Ti3Nb2N5 in R-3m, #166 | PET-OMAD-S (machine-learned potential) | lowest optical phonon at the zone centre (negative if imaginary): 113.8 cm⁻¹
wurtzite CdTe in P63mc, #186 | SevenNet-l3i5+D3(BJ) (machine-learned potential) | lowest optical phonon at the zone centre (negative if imaginary): 22.45 cm⁻¹
Sn2CGe in P-4m2, #115 | DFT-PBE | lowest optical phonon at the zone centre (negative if imaginary): 74.40 cm⁻¹
Zr4CP4 in I4/mmm, #139, +1.5% biaxial strain in the (001) plane | DFT-PBEsol | lowest optical phonon at the zone centre (negative if imaginary): 31.97 cm⁻¹
ordered IrGe0.5Si0.5 in Pmn21, #31 | SevenNet-l3i5 (machine-learned potential) | lowest optical phonon at the zone centre (negative if imaginary): 71.09 cm⁻¹
BaO6BrCl in Cc | MACE-MPA-0+D3(BJ) (machine-learned potential) | lowest optical phonon at the zone centre (negative if imaginary): 55.87 cm⁻¹
La2PtSiO6 in R-3 | MACE-MPA-0 (machine-learned potential) | lowest optical phonon at the zone centre (negative if imaginary): -76.66 cm⁻¹
ordered Si0.5Sn0.5 in P-3m1, #164 | DFT-PBEsol | lowest optical phonon at the zone centre (negative if imaginary): 42.93 cm⁻¹
NaCuB2Te4 in I422, #97 | PET-OMat-S (machine-learned potential) | lowest optical phonon at the zone centre (negative if imaginary): -87.86 cm⁻¹
AlBNSb in Pmm2 | PET-OMat-S (machine-learned potential) | lowest optical phonon at the zone centre (negative if imaginary): 51.13 cm⁻¹
SnSi3O8 in C2 | SevenNet-l3i5+D3(BJ) (machine-learned potential) | lowest optical phonon at the zone centre (negative if imaginary): 75.96 cm⁻¹
Fe2PtCo in Pmm2, #25 | EAM (force field) | lowest optical phonon at the zone centre (negative if imaginary): 70.70 cm⁻¹